1. α-cristobalite SiO2(101) with 4.9 single silanols per nm², band of the O-H stretch of OH bonded to B and Hf (mixed with the O-H stretch of weakly hydrogen-bonded OH bonded to Si; one mode per cell) at the reacting site after the step B-O-H* + HfCl4 → B-O-HfCl3* + HCl (earlier: BCl3 binds at O-H and loses Cl as HCl, then H2O replaces the grafted group's Cl with OH, releasing HCl (twice)), 1.6 nm² cell: r²SCAN+rVV10 (remark: such values missed their lab check in r2SCAN+rVV10; the product may have lower forms; rough for a hydrogen-bonded group) band position with Morse anharmonic correction 3577 cm^-1